Calculated properties

With r²SCAN, we obtain for interstitial Cl diffusion in TiSi2 (Fddd, orthorhombic) (resting state: Cl_Si + kicked-out Si, values at the highest TS for 3D diffusion, Cl coordination: 4 Si + 4 Ti, off-lattice host Si) a closest Cl-Si contact of 2.41 Å, a closest Cl-Ti contact of 2.49 Å, a distance from Cl to the nearest ideal Si lattice site (vacant) of 1.49 Å and a jump length of Cl of 1.75 Å.
With r²SCAN+rVV10, we obtain for Hf(OEt)4 adsorbed on Si0.5Ge0.5(100)-(2×1), with one H on each dimer atom (0.41 intact molecules per nm²) (remark: not checked against measurements; one random arrangement of the alloy; counts from the monomer, though the vapour can be largely dimers; at best metastable, as a reacted form is lower in r2SCAN+rVV10) an energy of adsorption, negative when adsorption is favorable of -0.71 eV.
With HSE06 ΔSCF, we obtain for an O atom (bonded to 2 Si at 1.60 to 1.67 Å with an angle of 148°; 3.4 Å from the defect's centre; 1.6 Å into the amorphous SiO2 from the interface at the C face (000-1) of 4H-SiC) at interstitial C (charge -1; spin moment 1 μB; 0.4 Å into the amorphous SiO2 from the interface at the C face (000-1) of 4H-SiC) in a stack of model 3 of SiO2 on polar 4H-SiC surfaces (remark: atoms' shifts narrowly missed their lab check; one small model of the interface; the mean of any spin-split line; a lower structure may be missing) a defect-induced shift in the O 1s binding energy of the same atom of -1.33 eV.
With r²SCAN+rVV10//rev-vdW-DF2, we obtain for CH3CH2CH2C adspecies on the Si termination of NbSi2(10-12) (remark: the same calculation in rev-vdW-DF2 missed its lab check) an E_f (vs. CH4(g), H2(g)) of 2.78 eV.
Calculations on the reaction RuO4 → RuO3* + O* at a full inhibitor layer of pyrrole (bound by pyrrole → C4H4N* + ½ H2; 4.0 per nm²) on bare copper(111) (A = 1.48 nm², P = 10 Pa) with transition-state theory on r²SCAN+rVV10 (remark: not checked against measurements; the inhibitors move aside, over an unknown barrier; with estimated vibrations) yield an Arrhenius activation energy referenced to the adsorbed state at 250 °C of 1.12 eV, a base-10 logarithm of the Arrhenius A factor for reaction from the adsorbed precursor state in s⁻¹ at 250 °C of 13.2, a log10 k_fwd (k_fwd in s⁻¹, adsorbed reactant) at 250 °C of 2.4, a decadic logarithm of the reverse reaction rate constant, k in s⁻¹, at 250 °C of 7.6 and a log10(r_fwd / s⁻¹) per site at 250 °C, reverse reaction neglected of 2.4.
Calculations on an In atom (bonded to 5 O and 1 H; to 6 O without the defect; 2.05 Å from the defect) at an O vacancy holding one H (charge -1; as H on metal; the missing O was bonded to 3 In and 1 Ga; nearest metals In at 2.1 Å, Ga at 2.2 Å, In at 2.5 Å, In at 2.7 Å and In at 3.7 Å) in amorphous ternary oxide containing indium and gallium in a mole ratio of 3 to 1 with r²SCAN (remark: such values missed their lab check, which had only other elements; a learned potential made the glass; it may ionize in a larger cell; metals trap two of the electrons, and in HSE06 such forms are almost never as stable as charge +1) yield an indium-115 quadrupolar coupling C_Q of 215 MHz and an electric field gradient asymmetry parameter of 0.50.
Calculations on the reaction PH2* → PH* + H* (decomposition of an adsorbed fragment; the group's H moves to a surface Si atom that is two bonds from its site, and its P atom bonds to a surface Si atom that is bonded to its site) at the two atoms of one dimer (Si-PH2 and Si-H) on otherwise clean Si (001)-2×1 surface with +1.5% in-plane lattice strain (A = 2.44 nm² per surface cell) with r²SCAN+rVV10 (remark: not checked against measurements; a bare dimer is flat rather than buckled in some state; on this stretched face a flat dimer may be lower) yield a ΔE_rxn of -0.26 eV and a best-site reaction energy to the product, among the sites sampled of -0.63 eV.
Calculations on an N dangling-bond defect (Ga2Al back-bonded) in the near-interface region of the Al2O3/Al0.25Ga0.75N(0001) stack (1.1 Å into the Al0.25Ga0.75N from interface 2, the N face, (000-1), of Al0.25Ga0.75N against Al2O3, total charge 0, reaction: N-H + H′2 → N-H′ + HH′) with HSE (remark: one path at one site in one model; not checked against measurements) yield an E_a (forward) of 2.69 eV, a reverse energy barrier of 2.69 eV and an energy change of the reaction (products minus reactants) of 0.00 eV.
Calculations on an isolated Ca⁰–Ag⁰ atom pair (lowest electronic state found, positive when Ag carries the partial positive charge) with scalar-relativistic r²SCAN yield a dipole moment function μ(R) at R = 0.25 Å of 1.10 D, a dipole moment function μ(R) at R = 0.3 Å of -0.95 D, a dipole moment function μ(R) at R = 0.35 Å of -2.03 D, a dipole moment function μ(R) at R = 0.4 Å of -4.14 D, a dipole moment function μ(R) at R = 0.45 Å of -4.58 D and a dipole moment function μ(R) at R = 0.5 Å of -3.35 D.
Calculations on an O atom (bonded to 2 In and 1 Ga at 1.83 to 2.15 Å) in amorphous ternary oxide containing indium and gallium in a mole ratio of 1 to 1 (defect-free, melt-quenched sample 4) with r²SCAN (remark: such values missed their lab check; a learned potential made the glass) yield a ¹⁷O quadrupole coupling constant (C_Q) of 4.67 MHz and an electric field gradient asymmetry parameter of 0.66.
With r²SCAN + spin-orbit coupling + Boltzmann transport with a constant mean free path, we obtain for sudburyite (PdSb) (P63/mmc) (r2SCAN structure) (remark: not checked against measurements) a transverse Lorentz-force magnetoresistance Δρ/ρ (mean over three axes, B × MFP = 100 T nm) of 1.3 %, a transverse Lorentz-force magnetoresistance Δρ/ρ (mean over three axes, B × MFP = 1000 T nm) of 38 %, a longitudinal orbital MR (three-axis average, field × mean free path = 100 T nm) of 0.56 % and a longitudinal orbital MR (three-axis average, field × mean free path = 1000 T nm) of 12 %.
Calculations on gaseous LaMe2⁺ (singlet, cation of: dimethyllanthanum) with ωB97X-D3(BJ) yield a ZPVE of 1.818 eV.